{"compound": "CoZr4N5", "space_group": "I4/m", "system": "spins alternating (101) planes", "method": "r2SCAN", "N(E) within ~0.4 eV of EF [states/eV per atom]": 0.273, "highest spin magnetic moment among all atomic sites [μB]": 2.079, "ΔE vs. the FM-initialized calculation [meV per Co atom]": -17.47}
{"compound": "CdHfSi2O7", "space_group": "C2", "method": "optB86b-vdW", "directionally averaged hole effective mass (harmonic mean) [m0]": 2.222, "median optical transition energy E_med [eV]": 10.33}